Simulation summary

Within r²SCAN, V2RuC [P63/mmc] is found to have a r2SCAN square-wire resistivity ρ (w = 8 nm, T = 300 K, any SOC correction included) of 40.0 μΩ-cm, a r2SCAN Drude scattering time τ of electrons at 300 K, including any SOC correction of 6.3 fs, a phonon contribution to the resistivity at 77 K from Ziman's formula with the r2SCAN functional and any spin-orbit coupling (SOC) correction of 4.62 μΩ-cm, a Drude plasma frequency calculated with r2SCAN of 4.74 eV, a r2SCAN phonon-limited temperature coefficient of resistivity α at 300 K with any correction for spin-orbit coupling of 0.381 % per K and a resistivity anisotropy ρ_max/ρ_min (r2SCAN, with any spin-orbit correction) of 1.33.
ZrAl4C4 [P-3m1] was studied in r²SCAN, where its r2SCAN square-wire resistivity ρ (w = 8 nm, T = 300 K, any SOC correction included) equals 98.8 μΩ-cm, its r2SCAN Drude scattering time τ of electrons at 300 K, including any SOC correction equals 16.4 fs, its phonon contribution to the resistivity at 77 K from Ziman's formula with the r2SCAN functional and any spin-orbit coupling (SOC) correction equals 6.65 μΩ-cm, its unscreened plasma frequency (r2SCAN, spin-orbit corrected where applicable) equals 1.77 eV, its phonon-limited temperature coefficient of resistivity α (300 K) equals 0.476 % per K and its resistivity anisotropy ρ_max/ρ_min (r2SCAN, with any spin-orbit correction) equals 20.77.